First-principles data

compound & case & functional & remark & result \\
\hline
polar orthorhombic HfO2 (space group 29) with cation-site Sr at 3.12% and compensating O vacancies on 1.56% of the O sublattice & single-domain (111) epitaxial film at +2% in-plane biaxial strain, single Hf31SrO63 SQS, 1 ∥ long axis, 3 ∥ polarization defined relative to the fluorite phase & LDA & not checked against measurements & d33,f along the film normal -0.46 pm/V \\
diamond-cubic germanium & Pt_Ge center, charge-neutral & HSE06 & rough, as its electronic state depends on the k-points; rough, as an atom is too loosely held to be harmonic; the force constants are rough & on-site IFC of Pt (softest axis) 11.8 eV/Å²; on-site force constant of Pt along the intermediate principal axis 11.8 eV/Å²; maximum principal value of the onsite force-constant tensor Φii of the platinum atom 16.4 eV/Å² \\
one Ti atom on free-standing monolayer 1H-MoTe2 with O in place of one Te of the upper face & - & RPBE on r2SCAN+rVV10 geometries & not checked against measurements; a trap on the path costs more to leave; assumes that the spin changes freely & Eb(top→bottom) through the sheet, referenced to the landing site 2.05 eV; crossing barrier from the lower face to the upper face, with the landed adatom as initial state 1.65 eV \\
R3m-phase InGaZnO4 doped on the In site at Al/(Al + In) = 25 at.% (3.1×10²¹ Al atoms/cm³) & ordered uncharged dopants in a crystal with separate gallium and zinc layers, r2SCAN-optimized lattice of the undoped material, spin-orbit effects ignored & r2SCAN & not checked against measurements & scattering potential of the dopant for conduction electrons (product of cell volume and r.m.s. matrix element, wave vector change 1.12 Å⁻¹, 2.69 eV from the band edge) 18 eV Å³ \\